Computed values

* tetragonal CuAl2 [I4/mcm, No. 140], free-standing (100) nanofilm (thickness 1.1 nm), 11-layer slab, Al-terminated on both sides, outermost Al–Al interlayer spacing 1.09 Å before relaxation, ordered H adlayer on the top surface at 3.5 atoms/nm²: RPBE on rescaled r2SCAN geometries (remark: not checked against measurements; partly reconstructed from the ideal cut) adsorption energy per H atom (against ½ H2, negative if bound, without zero-point energy) -0.18 eV